* Ti5Ge3 (Fmmm), neutral Ge vacancy (10-fold site), 32-atom cell: r2SCAN electronic DOS in a window of about ±0.4 eV centered on the Fermi energy 1.047 states/eV per atom
* Al8P5BiAs2 (Pm, No. 6): PBEsol+D3(BJ) (remark: doubtful: it includes the strain energy of another functional's geometry) alloy formation enthalpy from the Pm parent compounds Al8P5As3 and Al8P5Bi3 8.343 meV atom⁻¹
* NpFe2Ge2 (I4/mmm), (100) surface, 4.0 Å film: r2SCAN+SOC (remark: doubtful: it includes the strain energy of another functional's geometry) E_surf 1.40 J/m2
* Ga4AlSb5 (I-4m2, No. 119): PBEsol polycrystalline shear modulus in the Voigt-Reuss-Hill approximation 30.91 GPa, E_VRH 77.42 GPa, elastic stiffness constant C11 98.73 GPa, elastic stiffness constant C12 19.85 GPa, elastic stiffness constant C13 37.75 GPa